Computed values

* YPdP (space group P6₃/mmc), (0001) biaxial strain, ε = +2%: PET-OMat-S (machine-learned potential) energy relative to the unstrained cell 11.54 meV/atom, mean in-plane stress, positive in tension 4.912 GPa
* Be4Se3O (space group P-43m): N12-SX calculated smallest direct gap 2.677 eV
* NbRuNiCu (space group Pmmm): GGA-PBEsol lattice constant a 3.511 Å, lattice constant b 3.746 Å, lattice constant c 3.957 Å, density 10.09 g/cm³, mean distance to the nearest neighbour 2.567 Å
* YAl₃Si₂O₁₀ (space group Pnn2): HSE calculated band gap 6.42 eV
* Rb₂BiSbO₄ (space group C2), uniaxial strain ∥ [100]: -3%: CHGNet 0.3.0+D3(BJ) (machine-learned potential) energy relative to the unstrained cell 1.595 meV/atom, uniaxial stress, positive in tension -0.873 GPa
* Fe₄BiAs (space group Imma): PET-OMat-S (machine-learned potential) bulk modulus 50 GPa
* Rb₄PdPtSe₄ (space group C2/m): GGA-PBEsol transverse speed of sound in a polycrystal 1.631 km/s, elastic Debye temperature 177.1 K
* Ti₄CO (space group P2/m): GGA-PBEsol (remark: without LO-TO splitting) top optical phonon 653 cm⁻¹